Relaxed structures from a DFT study of interstitial La at the 90° Shockley partial in Si (Fd-3m)

They can include metastable forms and reference structures, such as a clean host or a free molecule. Learned potentials proposed many of the starting structures, and made any amorphous part.

The defect in the dipole's cell (LaSi576, charge -1), relaxed in r2SCAN:
577
Lattice="18.8433 -18.9121 -0.0004 21.0148 18.9121 -0.0003 0 0 15.3992" pbc="T T T"
Si 16.577 -15.353 0.05
Si 16.472 -12.991 0.026
Si 23.096 -12.993 0.043
Si 18.683 -12.207 0.028
Si 25.267 -12.156 0.043
Si 11.942 -9.842 0.018
Si 25.235 -9.822 0.002
Si 7.478 -6.663 0.043
Si 9.707 -5.792 0.04
Si 31.805 -2.582 0.032
Si 32.987 6.677 0.027
Si 26.262 9.044 0.006
Si 21.79 9.846 0
Si 28.5 9.849 0.026
Si 15.148 12.213 0.039
Si 21.758 12.206 0.029
Si 17.343 12.995 0.014
Si 23.975 12.991 0.039
Si 17.256 15.342 0.034
Si 21.026 -16.155 0.083
Si 9.697 -3.376 0.062
Si 5.076 -2.753 0.096
Si 38.003 -0.389 0.071
Si 35.758 0.408 0.092
Si 35.381 2.761 0.062
Si 8.656 2.898 0.128
Si 4.356 3.566 0.093
Si 23.88 15.351 0.074
Si 19.432 16.159 0.056
Si 4.762 -0.396 0.247
Si 2.512 0.401 0.167
Si 9.1 0.62 0.526
Si 11.363 0.633 1.429
Si 15.733 -0.395 1.707
Si 32.815 0.379 1.653
Si 13.144 -3.476 1.826
Si 15.44 -2.742 1.831
Si 28.798 -0.665 1.821
Si 22.354 -0.4 1.811
Si 17.989 0.398 1.782
Si 24.597 0.388 1.809
Si 18.28 2.747 1.833
Si 11.781 2.914 1.79
Si 13.993 3.604 1.814
Si 15.344 -12.193 1.947
Si 21.941 -9.86 1.925
Si 15.309 -9.828 1.919
Si 28.528 -9.787 1.883
Si 17.533 -9.05 1.916
Si 24.133 -9.059 1.923
Si 10.82 -9.031 1.946
Si 30.736 -6.755 1.882
Si 17.554 -6.691 1.882
Si 24.138 -6.723 1.894
Si 26.338 -5.964 1.882
Si 13.083 -5.857 1.877
Si 19.781 -5.906 1.884
Si 26.391 -3.641 1.872
Si 19.876 -3.548 1.853
Si 28.6 -2.972 1.864
Si 22.104 -2.751 1.86
Si 32.01 2.604 1.932
Si 24.97 2.727 1.856
Si 27.286 3.444 1.874
Si 20.518 3.547 1.853
Si 27.36 5.831 1.895
Si 14.056 5.944 1.856
Si 20.633 5.906 1.881
Si 29.623 6.598 1.947
Si 16.259 6.72 1.875
Si 22.869 6.692 1.893
Si 9.696 6.808 1.871
Si 29.621 9.011 1.942
Si 16.276 9.067 1.909
Si 22.902 9.056 1.921
Si 11.908 9.837 1.881
Si 25.136 9.837 1.932
Si 18.478 9.859 1.915
Si 18.439 12.213 1.944
Si 17.707 -16.148 1.986
Si 19.903 -15.358 1.997
Si 13.127 -12.991 1.961
Si 19.793 -13.003 1.96
Si 21.988 -12.211 1.962
Si 10.828 -6.627 1.952
Si 6.323 -5.893 1.972
Si 32.888 -5.865 1.954
Si 6.252 -3.52 2.008
Si 32.791 -3.5 1.958
Si 35.013 -2.828 1.983
Si 8.471 -2.653 2.022
Si 39.022 0.403 2.037
Si 5.455 2.767 2.028
Si 34.205 3.556 1.963
Si 7.58 3.663 2.04
Si 7.519 5.995 1.973
Si 25.112 12.209 1.96
Si 20.64 13.003 1.955
Si 20.539 15.36 1.985
Si 22.738 16.147 2.001
Si 34.885 -0.491 2.073
Si 1.42 -0.403 2.071
Si 5.829 0.42 2.194
Si 8.103 -0.314 2.385
Si 30.729 0.449 2.629
Si 12.372 -0.304 3.423
Si 14.66 0.409 3.603
Si 12.023 -2.647 3.742
Si 19.058 -0.401 3.718
Si 27.797 0.293 3.711
Si 21.308 0.403 3.745
Si 14.997 2.753 3.73
Si 10.783 3.765 3.74
Si 18.637 -9.849 3.846
Si 20.849 -9.062 3.845
Si 27.422 -9.055 3.813
Si 14.174 -9.047 3.839
Si 14.197 -6.668 3.806
Si 20.866 -6.705 3.814
Si 27.414 -6.739 3.809
Si 29.634 -6.056 3.811
Si 16.447 -5.903 3.802
Si 23.075 -5.911 3.815
Si 29.624 -3.755 3.817
Si 23.16 -3.559 3.788
Si 16.54 -3.54 3.764
Si 18.796 -2.754 3.774
Si 25.372 -2.784 3.786
Si 25.575 -0.433 3.755
Si 28.393 2.614 3.795
Si 21.605 2.752 3.774
Si 30.731 3.33 3.835
Si 17.216 3.548 3.759
Si 23.872 3.533 3.786
Si 17.323 5.906 3.794
Si 23.98 5.897 3.812
Si 10.788 6.071 3.783
Si 19.54 6.701 3.806
Si 26.24 6.655 3.822
Si 13.003 6.757 3.784
Si 26.264 9.039 3.849
Si 13.001 9.08 3.806
Si 19.572 9.059 3.835
Si 21.789 9.848 3.846
Si 15.19 9.876 3.831
Si 21.022 -16.157 3.929
Si 16.567 -15.354 3.905
Si 16.467 -12.993 3.877
Si 23.092 -12.998 3.892
Si 18.68 -12.209 3.88
Si 25.263 -12.164 3.892
Si 11.939 -9.851 3.868
Si 25.226 -9.832 3.852
Si 7.48 -6.668 3.887
Si 9.708 -5.795 3.888
Si 9.698 -3.378 3.911
Si 5.074 -2.752 3.941
Si 35.367 2.765 3.896
Si 4.353 3.562 3.941
Si 30.747 5.769 3.883
Si 32.964 6.669 3.876
Si 28.503 9.842 3.867
Si 15.147 12.22 3.86
Si 21.757 12.208 3.875
Si 17.343 12.993 3.883
Si 23.973 12.992 3.886
Si 17.254 15.337 3.921
Si 23.878 15.353 3.92
Si 19.427 16.16 3.92
Si 31.733 -2.818 3.972
Si 37.982 -0.389 3.99
Si 2.502 0.398 4
Si 35.729 0.414 4.036
Si 8.659 2.9 3.977
Si 4.756 -0.395 4.085
Si 9.106 0.622 4.375
Si 31.052 -0.645 4.63
Si 11.366 0.634 5.278
Si 28.862 -0.684 5.539
Si 15.729 -0.395 5.555
Si 17.983 0.398 5.63
Si 11.783 2.915 5.639
Si 28.524 -9.795 5.735
Si 30.732 -6.777 5.745
Si 17.551 -6.697 5.733
Si 24.137 -6.723 5.745
Si 26.337 -5.967 5.734
Si 13.082 -5.857 5.726
Si 19.78 -5.908 5.735
Si 26.359 -3.643 5.722
Si 13.142 -3.476 5.676
Si 19.878 -3.549 5.706
Si 28.557 -2.973 5.722
Si 15.438 -2.741 5.68
Si 22.109 -2.749 5.713
Si 22.35 -0.396 5.687
Si 24.59 0.397 5.695
Si 18.28 2.747 5.68
Si 24.96 2.737 5.717
Si 20.518 3.548 5.699
Si 27.269 3.468 5.715
Si 13.995 3.605 5.662
Si 14.057 5.945 5.702
Si 20.633 5.907 5.726
Si 16.259 6.723 5.72
Si 22.869 6.693 5.737
Si 9.694 6.802 5.722
Si 11.906 9.819 5.738
Si 17.716 -16.145 5.835
Si 19.91 -15.354 5.847
Si 13.103 -13.017 5.802
Si 19.797 -13 5.809
Si 15.329 -12.212 5.797
Si 21.991 -12.209 5.811
Si 21.942 -9.858 5.775
Si 15.297 -9.842 5.769
Si 17.526 -9.059 5.766
Si 24.135 -9.059 5.774
Si 10.817 -9.032 5.793
Si 10.827 -6.627 5.802
Si 32.907 -5.953 5.81
Si 6.323 -5.892 5.815
Si 34.982 -2.764 5.842
Si 31.965 2.662 5.82
Si 34.19 3.524 5.817
Si 27.347 5.849 5.751
Si 7.518 5.992 5.823
Si 29.607 6.621 5.784
Si 29.613 9.024 5.795
Si 16.275 9.072 5.751
Si 22.903 9.056 5.765
Si 25.136 9.836 5.775
Si 18.481 9.852 5.767
Si 18.445 12.202 5.8
Si 25.113 12.208 5.804
Si 20.644 12.998 5.805
Si 20.543 15.354 5.838
Si 32.834 -3.619 5.866
Si 6.253 -3.52 5.852
Si 8.472 -2.653 5.869
Si 1.454 -0.403 5.923
Si 34.62 -0.416 5.949
Si 39.074 0.412 5.893
Si 5.455 2.765 5.875
Si 7.58 3.661 5.889
Si 22.743 16.145 5.852
Si 5.828 0.418 6.035
Si 8.102 -0.314 6.228
Si 32.353 0.352 6.255
Si 12.373 -0.303 7.274
Si 28.015 0.272 7.527
Si 14.662 0.41 7.455
Si 16.536 -3.542 7.613
Si 23.174 -3.542 7.644
Si 18.791 -2.754 7.623
Si 25.392 -2.757 7.641
Si 12.022 -2.645 7.591
Si 19.039 -0.4 7.57
Si 25.715 -0.412 7.575
Si 21.28 0.407 7.597
Si 28.392 2.633 7.633
Si 14.997 2.755 7.58
Si 21.594 2.756 7.626
Si 17.218 3.548 7.607
Si 23.858 3.545 7.636
Si 10.782 3.761 7.59
Si 17.324 5.906 7.641
Si 10.788 6.065 7.634
Si 13.005 6.746 7.635
Si 16.472 -12.99 7.724
Si 23.098 -12.994 7.742
Si 18.684 -12.204 7.728
Si 25.268 -12.158 7.743
Si 11.933 -9.855 7.717
Si 18.641 -9.845 7.695
Si 25.232 -9.825 7.702
Si 14.17 -9.052 7.689
Si 20.853 -9.054 7.695
Si 27.428 -9.046 7.665
Si 7.476 -6.655 7.737
Si 14.193 -6.671 7.656
Si 20.874 -6.697 7.665
Si 27.425 -6.726 7.661
Si 29.645 -6.034 7.666
Si 16.444 -5.905 7.651
Si 23.086 -5.898 7.666
Si 9.707 -5.79 7.736
Si 29.635 -3.725 7.66
Si 35.379 2.76 7.748
Si 30.733 3.377 7.718
Si 30.722 5.793 7.721
Si 23.971 5.906 7.663
Si 19.543 6.696 7.656
Si 26.228 6.671 7.671
Si 32.958 6.657 7.726
Si 13.005 9.065 7.659
Si 19.575 9.053 7.686
Si 26.258 9.051 7.7
Si 21.792 9.843 7.695
Si 15.198 9.853 7.688
Si 28.494 9.862 7.713
Si 15.162 12.189 7.729
Si 21.762 12.203 7.723
Si 17.344 13.003 7.725
Si 23.978 12.988 7.735
Si 21.034 -16.155 7.775
Si 16.576 -15.349 7.751
Si 9.698 -3.375 7.76
Si 5.08 -2.755 7.79
Si 31.768 -2.833 7.814
Si 37.996 -0.394 7.803
Si 2.53 0.402 7.848
Si 35.748 0.407 7.819
Si 8.657 2.897 7.826
Si 4.362 3.566 7.789
Si 23.885 15.348 7.768
Si 17.242 15.354 7.762
Si 19.426 16.155 7.765
Si 4.774 -0.397 7.935
Si 9.102 0.619 8.223
Si 31.401 -0.546 8.326
Si 11.363 0.632 9.128
Si 29.14 -0.589 9.39
Si 15.727 -0.394 9.409
Si 13.142 -3.474 9.526
Si 15.438 -2.74 9.531
Si 22.365 -0.393 9.508
Si 17.981 0.401 9.487
Si 24.614 0.396 9.484
Si 18.276 2.75 9.534
Si 11.781 2.913 9.49
Si 13.994 3.603 9.514
Si 15.338 -12.204 9.645
Si 15.301 -9.836 9.618
Si 21.953 -9.845 9.623
Si 28.527 -9.797 9.584
Si 17.53 -9.055 9.615
Si 10.817 -9.026 9.642
Si 24.148 -9.038 9.622
Si 30.739 -6.782 9.592
Si 17.552 -6.693 9.581
Si 24.163 -6.694 9.593
Si 13.082 -5.854 9.575
Si 19.781 -5.905 9.583
Si 26.368 -5.92 9.582
Si 26.429 -3.579 9.565
Si 19.877 -3.546 9.553
Si 28.646 -2.88 9.575
Si 22.107 -2.744 9.559
Si 24.96 2.74 9.555
Si 20.515 3.548 9.554
Si 27.266 3.475 9.554
Si 14.057 5.942 9.556
Si 20.632 5.906 9.581
Si 27.338 5.857 9.593
Si 16.262 6.712 9.572
Si 22.867 6.694 9.593
Si 29.591 6.65 9.621
Si 9.696 6.8 9.571
Si 29.607 9.046 9.636
Si 16.282 9.056 9.607
Si 22.902 9.057 9.62
Si 11.909 9.815 9.584
Si 25.135 9.839 9.63
Si 18.483 9.851 9.613
Si 18.448 12.204 9.642
Si 17.732 -16.143 9.674
Si 19.923 -15.349 9.69
Si 13.116 -13.012 9.651
Si 19.805 -12.994 9.657
Si 21.999 -12.199 9.66
Si 10.827 -6.622 9.65
Si 32.916 -5.955 9.663
Si 6.322 -5.89 9.669
Si 32.838 -3.618 9.726
Si 6.253 -3.519 9.705
Si 34.992 -2.752 9.693
Si 8.472 -2.652 9.72
Si 39.089 0.412 9.711
Si 31.986 2.698 9.668
Si 5.456 2.765 9.726
Si 34.215 3.531 9.674
Si 7.581 3.66 9.739
Si 7.519 5.991 9.673
Si 25.112 12.21 9.658
Si 20.648 12.995 9.651
Si 20.551 15.35 9.68
Si 22.749 16.143 9.696
Si 1.464 -0.404 9.755
Si 34.756 -0.385 9.784
Si 5.832 0.419 9.889
Si 8.105 -0.314 10.082
Si 32.525 0.421 10.161
Si 12.368 -0.303 11.125
Si 27.953 0.32 11.258
Si 14.656 0.41 11.306
Si 12.021 -2.646 11.442
Si 19.061 -0.399 11.417
Si 25.674 -0.397 11.395
Si 21.314 0.404 11.44
Si 14.995 2.753 11.432
Si 10.781 3.762 11.441
Si 18.646 -9.841 11.544
Si 20.858 -9.051 11.543
Si 27.422 -9.056 11.511
Si 14.175 -9.045 11.538
Si 14.195 -6.666 11.505
Si 20.877 -6.694 11.511
Si 27.416 -6.739 11.506
Si 29.636 -6.069 11.513
Si 16.447 -5.902 11.501
Si 23.089 -5.895 11.512
Si 29.635 -3.77 11.499
Si 16.539 -3.539 11.463
Si 23.181 -3.539 11.484
Si 18.796 -2.752 11.473
Si 25.398 -2.749 11.48
Si 28.382 2.662 11.481
Si 21.601 2.754 11.476
Si 17.215 3.549 11.462
Si 23.866 3.537 11.487
Si 30.709 3.456 11.511
Si 30.716 5.847 11.548
Si 17.322 5.907 11.498
Si 23.973 5.901 11.516
Si 10.787 6.067 11.485
Si 19.541 6.698 11.507
Si 26.231 6.664 11.526
Si 13.004 6.752 11.487
Si 13.004 9.074 11.513
Si 19.574 9.055 11.536
Si 15.202 9.849 11.536
Si 21.791 9.845 11.548
Si 21.029 -16.156 11.627
Si 16.605 -15.346 11.593
Si 16.482 -12.986 11.571
Si 23.095 -12.996 11.591
Si 18.692 -12.2 11.576
Si 25.265 -12.163 11.591
Si 11.937 -9.844 11.564
Si 25.227 -9.831 11.55
Si 7.476 -6.658 11.59
Si 9.706 -5.791 11.588
Si 9.696 -3.376 11.612
Si 5.079 -2.754 11.642
Si 38.082 -0.398 11.648
Si 35.42 2.753 11.593
Si 4.358 3.564 11.639
Si 32.967 6.673 11.57
Si 26.259 9.047 11.554
Si 28.495 9.857 11.569
Si 15.17 12.182 11.577
Si 21.76 12.205 11.576
Si 17.352 12.996 11.569
Si 23.977 12.99 11.587
Si 17.259 15.346 11.598
Si 23.884 15.35 11.619
Si 19.444 16.148 11.61
Si 31.757 -2.874 11.674
Si 2.52 0.4 11.697
Si 35.871 0.401 11.674
Si 8.657 2.898 11.678
Si 4.767 -0.396 11.785
Si 30.975 -0.657 11.877
Si 9.099 0.619 12.078
Si 32.764 0.578 12.657
Si 11.361 0.632 12.981
Si 28.82 -0.704 13.142
Si 15.73 -0.394 13.255
Si 17.986 0.399 13.329
Si 32.062 2.776 13.343
Si 11.781 2.914 13.341
Si 28.525 -9.793 13.435
Si 17.557 -6.689 13.43
Si 24.14 -6.719 13.442
Si 26.34 -5.963 13.43
Si 13.083 -5.854 13.426
Si 19.786 -5.902 13.432
Si 26.373 -3.639 13.409
Si 13.142 -3.474 13.376
Si 19.884 -3.544 13.401
Si 28.581 -2.991 13.415
Si 15.438 -2.74 13.38
Si 22.117 -2.745 13.407
Si 22.38 -0.394 13.369
Si 24.638 0.392 13.35
Si 18.279 2.748 13.383
Si 24.964 2.737 13.414
Si 20.518 3.549 13.402
Si 27.269 3.466 13.413
Si 13.993 3.604 13.364
Si 14.057 5.943 13.406
Si 20.632 5.908 13.431
Si 16.259 6.721 13.428
Si 22.868 6.693 13.444
Si 9.693 6.803 13.422
Si 11.905 9.825 13.44
Si 17.728 -16.143 13.533
Si 19.918 -15.351 13.545
Si 13.133 -12.979 13.499
Si 19.801 -12.998 13.509
Si 15.355 -12.19 13.491
Si 21.994 -12.206 13.511
Si 21.945 -9.856 13.474
Si 15.309 -9.825 13.466
Si 24.137 -9.056 13.472
Si 10.82 -9.026 13.494
Si 17.537 -9.049 13.464
Si 30.736 -6.77 13.453
Si 10.828 -6.623 13.501
Si 32.916 -5.954 13.499
Si 6.322 -5.892 13.523
Si 34.978 -2.787 13.511
Si 34.731 -0.426 13.549
Si 34.279 3.575 13.505
Si 27.345 5.851 13.452
Si 7.517 5.992 13.524
Si 29.599 6.64 13.48
Si 29.612 9.04 13.495
Si 16.276 9.069 13.465
Si 22.902 9.057 13.471
Si 25.136 9.837 13.483
Si 18.482 9.851 13.463
Si 18.447 12.201 13.492
Si 25.112 12.209 13.51
Si 20.647 12.995 13.505
Si 20.552 15.349 13.534
Si 22.749 16.144 13.549
Si 32.823 -3.628 13.601
Si 6.251 -3.519 13.558
Si 8.47 -2.652 13.572
Si 1.475 -0.402 13.62
Si 39.108 0.416 13.58
Si 5.452 2.765 13.577
Si 7.577 3.661 13.59
Si 5.82 0.418 13.743
Si 8.096 -0.314 13.934
Si 12.373 -0.304 14.975
La 30.905 0.361 15.049
Si 27.898 0.255 15.204
Si 14.662 0.409 15.155
Si 23.162 -3.558 15.34
Si 16.54 -3.54 15.311
Si 18.796 -2.753 15.321
Si 25.383 -2.803 15.341
Si 12.022 -2.646 15.292
Si 25.644 -0.459 15.284
Si 19.053 -0.4 15.263
Si 21.299 0.405 15.284
Si 28.398 2.628 15.326
Si 14.997 2.754 15.281
Si 21.6 2.754 15.326
Si 17.217 3.547 15.31
Si 23.865 3.538 15.34
Si 10.78 3.763 15.29
Si 17.323 5.906 15.346
Si 10.787 6.068 15.334
Si 13.004 6.751 15.336
Si 18.64 -9.847 15.395
Si 20.851 -9.06 15.394
Si 14.18 -9.044 15.389
Si 27.431 -9.034 15.362
Si 14.198 -6.666 15.355
Si 20.868 -6.703 15.363
Si 27.436 -6.711 15.357
Si 29.648 -5.978 15.36
Si 16.449 -5.901 15.35
Si 23.078 -5.911 15.364
Si 29.732 -3.656 15.35
Si 30.786 3.415 15.383
Si 30.754 5.82 15.393
Si 23.976 5.901 15.366
Si 19.541 6.7 15.358
Si 26.235 6.66 15.381
Si 13.004 9.072 15.361
Si 19.573 9.058 15.388
Si 15.192 9.871 15.396
